Calculated properties

rev-vdW-DF2 run on OH-terminated α-Al2O3(0001) with a bridging OH density of 15.3 nm⁻², ordered monolayer of the silanetriol C6H3F5O3Si (O-H* + R-Si(OH)3 → O-Si(OH)2R* + H2O, R = pentafluorophenyl), 2.56 molecules per nm², 1 per cell (remark: this kind of calculation missed its lab check; such tilts were far too large; the silanes aren't cross-linked) finished: chain tilt angle from the surface normal = 50 deg
rev-vdW-DF2 run on clean AlN(10-10), ordered monolayer of the thiol C11H22S (R-SH → RS* + H*, R = undec-10-enyl, H* on a surface anion), 3.24 molecules per nm², 1 per cell (remark: this kind of calculation missed its lab check; such tilts were far too large) finished: chain tilt angle from the surface normal = 53 deg
rev-vdW-DF2 run on 4H-SiC(0001), with one OH on each top Si atom, ordered monolayer of the aminosilane C16H37NSi (O-H* + R-SiMe2(NMe2) → O-SiMe2R* + HNMe2, R = dodecyl), 3.05 molecules per nm², 1 per cell (remark: this kind of calculation missed its lab check; on the hexagonally stacked one of this polytype's two terraces; such tilts were far too large; the reference surface relaxed to a lower form) finished: chain tilt angle from the surface normal = 49 deg
rev-vdW-DF2 run on bare tetragonal SrTiO3(001), TiO2-ended, ordered monolayer of the alcohol C10H5F17O (R-OH → RO* + H*, R = 1H,1H,2H,2H-perfluorodecyl, H* on a surface anion), 1.65 molecules per nm², 1 per cell (remark: this kind of calculation missed its lab check; such tilts were far too large) finished: chain tilt angle from the surface normal = 69 deg
rev-vdW-DF2 run on bare MgO(100), ordered monolayer of the amine C10H6F17N (R-NH2 → RNH2*, R = 1H,1H,2H,2H-perfluorodecyl), 2.84 molecules per nm², 1 per cell (remark: this kind of calculation missed its lab check; such tilts were far too large) finished: chain tilt angle from the surface normal = 43 deg
rev-vdW-DF2 run on clean silver (111) surface, ordered monolayer of the carboxylic acid C7H6O2 (R-COOH → RCOO* + ½ H2, R = phenyl), 3.47 molecules per nm², 1 per cell (remark: this kind of calculation missed its lab check; such tilts were far too large) finished: chain tilt angle from the surface normal = 22 deg
rev-vdW-DF2 run on clean tantalum (110) surface, ordered monolayer of the alkyne C20H38 (R-C≡CH → RCC* + ½ H2, R = octadecyl), 4.35 molecules per nm², 1 per cell (remark: this kind of calculation missed its lab check; such tilts were far too large) finished: chain tilt angle from the surface normal = 38 deg
rev-vdW-DF2 run on H-passivated diamond(111) surface, with every outermost C atom capped by one H, ordered monolayer of the alkyne C12H5F17 (C-H* + R-C≡CH → C-CH=CHR*, R = 1H,1H,2H,2H-perfluorodecyl), 3.04 molecules per nm², 1 per cell (remark: this kind of calculation missed its lab check; such tilts were far too large) finished: chain tilt angle from the surface normal = 46 deg
rev-vdW-DF2 run on ZrO2(-111) (monoclinic, clean surface), ordered monolayer of the sulfonic acid C10H5F17O3S (R-SO3H → RSO3* + H*, R = 1H,1H,2H,2H-perfluorodecyl, H* on a surface anion), 2.25 molecules per nm², 1 per cell (remark: this kind of calculation missed its lab check; such tilts were far too large) finished: chain tilt angle from the surface normal = 57 deg
rev-vdW-DF2 run on clean rhodium (111) surface, ordered monolayer of the alcohol C8H18O (R-OH → RO* + ½ H2, R = octyl), 4.02 molecules per nm², 1 per cell (remark: this kind of calculation missed its lab check; such tilts were far too large) finished: chain tilt angle from the surface normal = 43 deg
rev-vdW-DF2 run on uncovered (0001) surface of the hexagonal phase of La2O3, ordered monolayer of the alcohol C10H5F17O (R-OH → RO* + H*, R = 1H,1H,2H,2H-perfluorodecyl, H* on a surface anion), 2.49 molecules per nm², 1 per cell (remark: this kind of calculation missed its lab check; such tilts were far too large; includes a rearrangement of the surface) finished: chain tilt angle from the surface normal = 37 deg
rev-vdW-DF2 run on clean RuAl(110), ordered monolayer of the carboxylic acid C12H24O2 (R-COOH → RCOO* + ½ H2, R = undecyl), 3.99 molecules per nm², 1 per cell (remark: this kind of calculation missed its lab check; r2SCAN+rVV10's magnetism here may be an artefact; such tilts were far too large) finished: chain tilt angle from the surface normal = 44 deg
rev-vdW-DF2 run on clean palladium (111) surface, ordered monolayer of the phosphonic acid C10H6F17O3P (R-PO(OH)2 → RPO3H* + ½ H2, R = 1H,1H,2H,2H-perfluorodecyl), 2.54 molecules per nm², 1 per cell (remark: this kind of calculation missed its lab check; r2SCAN+rVV10's magnetism here may be an artefact; such tilts were far too large; without spin, though the layer may be magnetic) finished: chain tilt angle from the surface normal = 54 deg
rev-vdW-DF2 run on clean nickel (111) surface, ordered monolayer of the amine C8H19N (R-NH2 → RNH2*, R = octyl), 3.85 molecules per nm², 1 per cell (remark: this kind of calculation missed its lab check; such tilts were far too large) finished: chain tilt angle from the surface normal = 52 deg
rev-vdW-DF2 run on clean aluminum (111) surface, ordered monolayer of the thiol C12H23F3S (R-SH → RS* + ½ H2, R = 12,12,12-trifluorododecyl), 4.84 molecules per nm², 1 per cell (remark: this kind of calculation missed its lab check; such tilts were far too large) finished: chain tilt angle from the surface normal = 34 deg